DFT results

Crystal; Space group; Functional; Result
Zr4AgAu3Zn8; Imm2; r2SCAN meta-GGA; average distance between Ag and its 12 nearest neighbours 2.885 Å
Ag₂MgZn₆; #12; DFT (PBEsol); average distance between Ag and its 12 nearest neighbours 2.812 Å
AgIr2Cu21; P2/m; DFT (PBEsol); "average distance between Ag and its 12 nearest neighbours 2.619 Å; average distance between Ir and its 12 nearest neighbours 2.599 Å"
Ag₆MnPt₂; #71; DFT (PBEsol); average distance between Ag and its 12 nearest neighbours 2.825 Å
AgAuPt₈; #10; r2SCAN meta-GGA; "average distance between Ag and its 12 nearest neighbours 2.829 Å; average distance between Au and its 12 nearest neighbours 2.827 Å"
AgAu₅Cu₁₀; #71; r2SCAN meta-GGA; average distance between Ag and its 12 nearest neighbours 2.718 Å
PtCd2Ag2; Cm; r2SCAN meta-GGA; "average distance between Ag and its 12 nearest neighbours 2.929 Å; average distance between Cd and its 12 nearest neighbours 2.931 Å"
AgFePd₃; #12; DFT (PBEsol); average distance between Ag and its 12 nearest neighbours 2.795 Å
Ag₅Cu₂FePd; #42; DFT (PBEsol); average distance between Ag and its 12 nearest neighbours 2.782 Å